Simulation summary

low-density amorphous InGaZnO₄ (5.24 g/cm³), O atom (bonded to 2 Ga and 1 Zn; 2.78 Å from the defect) at an O vacancy (charge 0; the missing O was bonded to 1 In, 1 Ga and 1 Zn; nearest metals Ga at 1.5 Å, In at 1.9 Å, Zn at 3.0 Å, Zn at 3.4 Å and Zn at 3.7 Å) by r²SCAN (remark: such values missed their lab check; a learned potential made the glass) → ¹⁷O quadrupole coupling C_Q (eQV_zz/h) 5.38 MHz, quadrupolar asymmetry 0.81